DFT results

compound & space group & system & functional & remark & result \\
\hline
Ni$_{3}$Cu$_{5}$ & P4mm & - & EAM (force field) & - & lowest optical phonon at the zone centre (negative if imaginary) 130.1 cm⁻¹ \\
KLiCdS$_{2}$ & C2/m & - & DFT (PBEsol) & - & lowest optical phonon at the zone centre (negative if imaginary) 43.68 cm⁻¹; mean electronic relative permittivity 4.297; long-wavelength refractive index (mean over directions) 2.073 \\
CdHgSTe & P3m1 & +0.5% biaxial strain in the (11-20) plane & Stillinger-Weber (force field) & - & lowest optical phonon at the zone centre (negative if imaginary) 59.82 cm⁻¹ \\
FePt$_{3}$Pd$_{12}$ & P4/mmm & - & MACE-MPA-0 (machine-learned potential) & - & lowest optical phonon at the zone centre (negative if imaginary) 52.21 cm⁻¹ \\
CO2 & Pbcn & - & vdW-DF3-opt2 & - & lowest optical phonon at the zone centre (negative if imaginary) -34.98 cm⁻¹ \\
AgCu$_{3}$Al$_{3}$ & R3m & - & MACE-MPA-0 (machine-learned potential) & - & lowest optical phonon at the zone centre (negative if imaginary) 47.74 cm⁻¹ \\
Zr2FeCoNi2GaAl & Pmm2 & - & SevenNet-0 (machine-learned potential) & - & lowest optical phonon at the zone centre (negative if imaginary) 24.67 cm⁻¹ \\
V$_{2}$CrIr$_{9}$ & P4/mmm & - & DFT (PBEsol) & - & lowest optical phonon at the zone centre (negative if imaginary) 91.56 cm⁻¹ \\
In3B2P5 & R-3m & - & MACE-MPA-0 (machine-learned potential) & doubtful: it relaxed to a cell whose proportions differ from the given one's by over 8% & lowest optical phonon at the zone centre (negative if imaginary) -46.33 cm⁻¹ \\
PtPd$_{6}$Cd & P4/mmm & - & PET-OMat-S (machine-learned potential) & - & lowest optical phonon at the zone centre (negative if imaginary) 85.24 cm⁻¹ \\
GaSbO4 & P2/c & - & PET-OMAD-S (machine-learned potential) & - & lowest optical phonon at the zone centre (negative if imaginary) 154.8 cm⁻¹ \\
W2Co3Al & P4/mmm & - & DFT (PBEsol) & - & lowest optical phonon at the zone centre (negative if imaginary) 95.39 cm⁻¹ \\